| Formula | Space group | Case | Theory | Remark | Result |
|---|---|---|---|---|---|
| diamond cubic Si | Fd-3m | interstitial Ru, charge 0, spin 1, about Td symmetry, nucleus: Si with 4 Si at 2.33 to 2.35 Å, 4.79 Å from the atom with the most spin, mean of 4 alike | PBEsol on HSE06 geometries | - | net spin on the atom (in its Voronoi cell) 0.008 electrons |
| alpha-quartz SiO2 | - | (v_O–H_i) defect complex, charge 0, spin 1/2, about C1 symmetry, nucleus: Si with 3 O at 1.62 to 1.64 Å, with the most spin | HSE | this charge is never the stable one | net spin on the atom (in its Voronoi cell) 0.627 electrons; net s spin on the atom (in its PAW sphere) 0.126 electrons; net p spin on the atom (in its PAW sphere) 0.165 electrons; net d spin on the atom (in its PAW sphere) 0.020 electrons |
| beta-Si3N4 | - | point defect C_i, charge +1, spin 1/2, about C1 symmetry, nucleus: Si with 4 N at 1.71 to 1.91 Å, 2.76 Å from the atom with the most spin | DD-PBE0 on HSE06 geometries | - | net spin on the atom (in its Voronoi cell) 0.022 electrons |
| HfO2 | Pca21, no. 29 | point defect Al_Hf, charge 0, spin 1/2, about C1 symmetry, nucleus: Hf with 7 O at 2.01 to 2.36 Å, 2.36 Å from the atom with the most spin | r2SCAN on HSE06 geometries | a lower, rearranged state exists; the electron may be partly the host's own | net spin on the atom (in its Voronoi cell) -0.007 electrons |
| 4H-SiC | P63mc | vacancy of C next to a vacancy of Si, 4H polytype, charge -3, spin 1/2, on the hexagonal site of C and the quasi-cubic site of Si, about Cs symmetry, nucleus: Si with 3 C at 1.90 to 1.95 Å, 3.06 Å from the atom with the most spin, mean of 2 alike | HSE | - | net spin on the atom (in its Voronoi cell) 0.099 electrons; net s spin on the atom (in its PAW sphere) 0.006 electrons; net p spin on the atom (in its PAW sphere) 0.021 electrons; net d spin on the atom (in its PAW sphere) 0.011 electrons |